DFT results

When the band of the Si-O stretch of OH bonded to Si (the lower in wavenumber of 2 such; one mode per cell) at the reacting site after the step O-H* + SiMe3(NMe2) → O-SiMe3* + HNMe2 on alpha-quartz SiO$_2$(0001) carrying 9.7 geminal silanols per square nanometre (1.4 nm² cell) is calculated with rev-vdW-DF2 (remark: such values missed their lab check in r2SCAN+rVV10; the product may have lower forms; less sure, as it couples to atoms that were held), the harmonic frequency ω is 926 cm^-1.